{"compound": "gaseous Ca(O2CH)", "system": "name: (formato)calcium", "method": "r2SCAN-D4//ωB97X-D3(BJ)", "remark": "not checked against measurements", "first vertical ionization energy [eV]": 5.51, "IE_ad [eV]": 5.39, "vertical electron affinity [eV]": 0.63, "electron affinity E(optimized neutral) − E(optimized anion) [eV]": 0.67, "vertical detachment energy (VDE) of the anion [eV]": 0.74}
{"compound": "the first intermediate in the aqueous cleavage of the Si-N bond of Si(NH2)2(OH)-NHSiH3 (a cluster model of silicon nitride) by NH2OH (by its O)", "system": "3 further explicit waters, etchant at 1 mol/L, associative path; at this point: adduct", "method": "ωB97M-V/SMD//B3LYP-D4", "WBI of the Si–N bond to the leaving group": 0.74, "IAO charge on the central Si atom [e]": 1.72, "leaving-nitrogen IAO charge [e]": -1.18}
{"compound": "α-quartz GeO₂", "system": "oxygen divacancy, charge -1, spin 1/2, about C2 symmetry, nucleus: O with 2 Ge at 1.73 to 1.75 Å, 3.57 Å from the atom with the most spin, mean of 2 alike", "method": "PBEsol on HSE06 geometries", "isotropic ¹⁷O hyperfine constant A_iso [MHz]": -9.50, "anisotropic ¹⁷O hyperfine coupling constant b (A∥ = a + 2b) [MHz]": -0.16, "¹⁷O CQ [MHz]": -7.40, "spin-up minus spin-down electron count in the atom's Voronoi cell [electrons]": 0.005}
{"compound": "tetragonal (P42/nmc) ZrO2 with Ti on 6.25% of the cation sites", "system": "clamped to the polar phase's (001) plane at -2% biaxial strain, in its own lowest orientation, one quasi-random Zr30Ti2O64 cell", "method": "r2SCAN+rVV10", "remark": "not checked against measurements", "shortest axis of the pseudocubic unit cell [Å]": 4.940, "intermediate pseudocubic lattice parameter [Å]": 5.159, "longest edge of the pseudocubic cell [Å]": 5.242}